Calculated properties

Formula, System, Method, Remark, "Gibbs energy of the second intermediate relative to the separated reactants (adduct, 25 °C) [kJ/mol]"
"the aqueous cleavage of the Si-O bond of Si-OH at a corner of the cage Si4O6, whose other corners bear H (a cluster model of SiO2) by water (helped by H3PO4)", "3 further explicit waters, etchant at 1 mol/L, associative path", PBE0-D3(BJ)/SMD//B3LYP-D4, this method missed its lab check; a structure keeps a stray imaginary mode, 52.4